First-principles data

Crystal; Space group; Case; Method; Result
BiCu; P63/mmc; (11-20) surface, 6.6 Å film; DFT-PBE; "mean nearest-neighbor separation 2.692 Å; film thickness (nucleus to nucleus) 4.412 Å; min. internuclear distance 2.595 Å"
Cu3Ni2; C2/m; (100) surface plane, 3.6 Å thick layer; DFT-PBEsol; "mean nearest-neighbor separation 2.381 Å; film thickness (nucleus to nucleus) 2.420 Å; min. internuclear distance 2.298 Å"
gupeiite (Fe3Si); -; (110) surface plane, 7.9 Å thick layer; DFT-PBE; "mean nearest-neighbor separation 2.413 Å; film thickness (nucleus to nucleus) 6.056 Å; min. internuclear distance 2.403 Å"
WTaGe2Si2; -; (100)-oriented slab, slab thickness of about 8 Å, indexed in the ordered cell, Ge atoms nearest the surface replaced with Pt; DFT-PBE; "mean nearest-neighbor separation 2.638 Å; thickness d from the bottommost to the topmost atom 7.076 Å; distance from a substituent to the closest unsubstituted atom of the slab 2.707 Å"
Al3GaN4; R-3m; (11-20) surface plane, 5.8 Å thick layer; DFT-PBE; "mean nearest-neighbor separation 1.919 Å; film thickness (nucleus to nucleus) 4.346 Å; min. internuclear distance 1.897 Å"
ZnSiN2; R3m; (11-20) surface, 9.3 Å film; DFT-PBE; "mean nearest-neighbor separation 1.771 Å; film thickness (nucleus to nucleus) 8.517 Å; min. internuclear distance 1.645 Å"
ZrO2; Pca2_1; (100) surface plane, 5.3 Å thick layer; DFT-PBEsol; "mean nearest-neighbor separation 2.006 Å; film thickness (nucleus to nucleus) 4.504 Å; min. internuclear distance 2.002 Å"
SnCdP2; R3m; (11-20) surface plane, 8.3 Å thick layer; DFT-PBEsol; "mean nearest-neighbor separation 2.478 Å; film thickness (nucleus to nucleus) 7.207 Å; min. internuclear distance 2.411 Å"
GeSiO4; I4_1md; (110) surface plane, 6.5 Å thick layer; DFT-PBEsol; "mean nearest-neighbor separation 1.764 Å; film thickness (nucleus to nucleus) 6.186 Å; min. internuclear distance 1.703 Å"
AlAgRuTi; F-43m; (110) surface plane, 8.9 Å thick layer; DFT-PBE; "mean nearest-neighbor separation 2.562 Å; film thickness (nucleus to nucleus) 7.124 Å; min. internuclear distance 2.438 Å"
NiPdSi; P-62m; (10-10) surface plane, 15.8 Å thick layer; DFT-PBEsol; "mean nearest-neighbor separation 2.337 Å; film thickness (nucleus to nucleus) 14.45 Å; min. internuclear distance 2.266 Å"
CuIr; P-6m2; (11-20) surface plane, 8.0 Å thick layer; DFT-PBEsol; "mean nearest-neighbor separation 2.523 Å; film thickness (nucleus to nucleus) 6.422 Å; min. internuclear distance 2.510 Å"